Calculations on CaC2-type BaO2 with r²SCAN yield a self-trapped hole (STH) binding energy of 0.94 eV, a hole polaron level above the VBM of 2.14 eV and an energy level above the VBM of a hole self-trapped on O of 2.14 eV. With r²SCAN, we obtain for the (310) face of BeCo [Pm-3m, cubic] (nonmagnetic calculation) a specific surface energy of 3.11 J/m². Calculations on Mo3Zr2C5 [Cmcm, orthorhombic] with r²SCAN yield a density ρ of 7.86 g cm⁻³, an energy relative to competing phases of 77 meV/atom, an energy of cohesion of 7.05 eV per atom and an electronic DOS g(EF) of 0.26 per eV per atom. Calculations on Zr2Sc2GeSi2Se [Cmcm, orthorhombic] with r²SCAN yield a bulk modulus K of 111 GPa. With r²SCAN, we obtain for Ag11AlTcO16P3 [P1, triclinic] a bulk modulus K of 60 GPa. Calculations on RhBi8Ag7Cs16Cl48 [Fm-3m, cubic] with HSEsol yield a mean atomic volume of 30.6 Å³ per atom. With r²SCAN, we obtain for GaTlF4 [I4/mcm, tetragonal] a magnetic moment of 0.00 μ_B/atom. Calculations on ZrHfN [P3m1, trigonal] with r²SCAN yield a shear elastic modulus of 83 GPa and a modulus of elasticity of 213 GPa. With r2SCAN+rVV10, we obtain for Cr3Bi2O12 [C2/c, monoclinic] a mean atomic volume of 13.2 Å³ per atom. With HSE06+D3, we obtain for AlGaTe2 [R3m, rhombohedral] a calculated smallest direct band-gap energy Eg,dir of 1.85 eV, a calculated fundamental gap including spin–orbit effects of 0.85 eV, a density ρ of 5.05 g cm⁻³ and an energy relative to competing phases of 5 meV/atom. With r²SCAN, we obtain for W4Cu2O13 [P1, triclinic] a magnetic moment of 0.00 μ_B/atom. With G0W0@r2SCAN, we obtain for AlVP4O14 [P21, monoclinic] a quasi-particle gap from single-shot GW of 3.29 eV. Calculations on the (110) surface of MgIn2SnN4 [Pc] with r2SCAN+rVV10 (remark: may be polar) yield a specific surface energy of 1.75 J/m². With HSE06, we obtain for Mg2Ba6Li4NF17 [Cmmm, orthorhombic] (carriers: holes) a mh* in the lightest direction (HSE06) of 0.26 m₀, an assured valence-band density of states effective mass at the HSE06 level of 3.07 m₀, a Nv*K* for holes (HSE06) of 12.7, an assured hole complexity factor calculated with the HSE06 hybrid functional of 8.3 and a smallest HSE06-calculated vertical energy distance from the hole band to the next band near the VB edge of 0.69 eV. Calculations on MgScO4B [Pmc21, orthorhombic] with HSE06 yield a calculated bandgap energy of 5.32 eV. Calculations on chalcopyrite ZnGeP2 [I-42d] with derived from HSE06+D3, and from the study of doping limits (r2SCAN, against HSE06's band edges) yield a separation of the n-type and p-type Fermi-level pinning energies of 1.79 eV.